Calculated properties

| Compound | System | Method | Wiberg bond order from Au to Cl | Wiberg bond order from Au to water |
|---|---|---|---|---|
| [AuCl2(H2O)2]+ in water | square planar, singlet | ωB97M-V/SMD//B3LYP-D4 with no outer waters | 0.62 | 0.26 |